Simulation summary

[PBE] CdIBr (P3m1): magnetization M = 0.00 μB per atom
[r2SCAN] WN2 (P-6m2): magnetization M = 0.00 μB per atom
[r²SCAN+U] Y2MnO4 (I4/mmm): magnetization M = 0.00 μB per atom
[r²SCAN+rVV10] GeH3Cl (Cmc21): magnetization M = 0.00 μB per atom
[r2SCAN] Li2ScTl (F-43m): magnetization M = 0.00 μB per atom
[HSE06+D3] BiGaO3 (Cm): magnetization M = 0.00 μB per atom
[HSE06] α-GaPO4: magnetization M = 0.00 μB per atom
[r²SCAN+rVV10] Cs4Tc6S13 (C2/c): magnetization M = 0.00 μB per atom